compound & space group & case & theory & remark & result \\
\hline
beta-Si3N4 & P63/m & C on N's site next to interstitial O & PBE0 & the host may rearrange around C_N–O_i(-3) & trap level E$_{t}$ − E$_{v}$ (−/3−) 4.52 eV \\
C & Fd-3m & Be on C's site next to interstitial C & r2SCAN & Be_C–C_i(0) has rearranged away from the named sites & trap level E$_{t}$ − E$_{v}$ (0/2−) 3.77 eV \\
δ-uranium trioxide & - & lithium in an interstitial position & r2SCAN with HSE06 band edges & The perfect crystal gains by a distortion that a defect or a carrier set off in another calculation, so it is probably unstable at 0 K, and these numbers are for the undistorted form & trap level E$_{t}$ − E$_{v}$ (+/0) 2.46 eV; trap depth E$_{c}$ − E$_{t}$ (+/0) 0.79 eV \\
ZnTaO$_{3}$F & P$\bar{1}$, triclinic & fluorine-on-oxygen antisite defect, Wyckoff site 2i, x = 0.21, y = 0.38, z = 0.9 & HSE06 & further charges may be stable & trap level E$_{t}$ − E$_{v}$ (+/−) 5.00 eV; trap depth E$_{c}$ − E$_{t}$ (+/−) 0.98 eV \\
Al$_{3}$BC$_{3}$ & P6$_{3}$cm, hexagonal & aluminum-on-boron antisite defect, 4b position, fractional coordinates 1/3, 2/3, 0.26 & r2SCAN with HSE06 band edges & further charges may be stable & trap level E$_{t}$ − E$_{v}$ (0/2−) 2.11 eV; trap depth E$_{c}$ − E$_{t}$ (0/2−) 0.46 eV \\
CaMg$_{2}$As$_{2}$ & P$\bar{3}$m1, trigonal & cobalt substituting for magnesium & HSE06 & - & trap level E$_{t}$ − E$_{v}$ (0/−) 1.27 eV; trap depth E$_{c}$ − E$_{t}$ (0/−) 0.64 eV \\
4H-silicon carbide & - & carbon-sulfur pair ($\mathrm{C_{Si}}$–$\mathrm{S_{C}}$) & HSE06 & C_Si–S_C can rearrange into a lower defect & trap level E$_{t}$ − E$_{v}$ (+/0) 2.35 eV; trap depth E$_{c}$ − E$_{t}$ (+/0) 0.79 eV \\
ordered Hf$_{0.5}$Zr$_{0.5}$O$_{2}$ & Pc, monoclinic & titanium-hydrogen pair ($\mathrm{Ti_{Hf}}$–$\mathrm{H_{i}}$), modeled as an ordered alloy & HSE06 & - & trap level E$_{t}$ − E$_{v}$ (2−/3−) 5.11 eV; trap depth E$_{c}$ − E$_{t}$ (2−/3−) 0.47 eV \\
Mg2CdO3 & P-3m1 & In on Cd's site & r2SCAN with HSE06 band edges & - & trap level E$_{t}$ − E$_{v}$ (+/0) 3.62 eV; trap depth E$_{c}$ − E$_{t}$ (+/0) 0.03 eV \\
rock-salt LaP & Fm-3m & Ca on La's site & r2SCAN+rVV10 with HSE06 band edges & - & trap level E$_{t}$ − E$_{v}$ (0/−) 0.00 eV; trap depth E$_{c}$ − E$_{t}$ (0/−) 0.12 eV \\
Cu$_{3}$GaAl$_{2}$Se$_{6}$ & C2, monoclinic & silicon substituting for gallium & HSE06 & further charges may be stable & trap level E$_{t}$ − E$_{v}$ (+/−) 1.72 eV; trap depth E$_{c}$ − E$_{t}$ (+/−) 0.19 eV \\
palladium(II) selenide & P4$_{2}$/mbc, tetragonal & interstitial selenium & r2SCAN with HSE06 band edges & further charges may be stable & trap level E$_{t}$ − E$_{v}$ (+/0) 0.90 eV; trap depth E$_{c}$ − E$_{t}$ (+/0) 0.01 eV \\
monoclinic HfO2 & P21/c & Al on Hf's site next to interstitial Li & HSE06 & some electrons of Al_Hf–Li_i(-1) may be the host's own & trap level E$_{t}$ − E$_{v}$ (0/−) 5.66 eV; trap depth E$_{c}$ − E$_{t}$ (0/−) 0.02 eV \\
Ca2SiB2O7 & P-421m & B vacancy & r2SCAN with HSE06 band edges & further charges may be stable & trap level E$_{t}$ − E$_{v}$ (−/2−) 3.23 eV; trap depth E$_{c}$ − E$_{t}$ (−/2−) 4.49 eV; trap level E$_{t}$ − E$_{v}$ (2−/3−) 4.19 eV; trap depth E$_{c}$ − E$_{t}$ (2−/3−) 3.54 eV \\
C$_{22}$H$_{8}$F$_{8}$ & P$\bar{1}$, triclinic & vacant fluorine site, Wyckoff site 2i, x = 0.49, y = 0.99, z = 0.35 & r2SCAN+rVV10 with HSE06 band edges & - & trap level E$_{t}$ − E$_{v}$ (0/−) 1.61 eV; trap depth E$_{c}$ − E$_{t}$ (0/−) 1.82 eV \\
sodium ditellurite & C2/c, monoclinic & carbon substituting for oxygen, crystallographic site 8f, atomic coordinates (0.15, 0.5, 0.25) & r2SCAN with HSE06 band edges & further charges may be stable & trap level E$_{t}$ − E$_{v}$ (4+/3+) 0.07 eV; trap depth E$_{c}$ − E$_{t}$ (4+/3+) 4.02 eV; trap level E$_{t}$ − E$_{v}$ (3+/2+) 0.39 eV; trap depth E$_{c}$ − E$_{t}$ (3+/2+) 3.70 eV; trap level E$_{t}$ − E$_{v}$ (2+/0) 2.63 eV; trap depth E$_{c}$ − E$_{t}$ (2+/0) 1.46 eV \\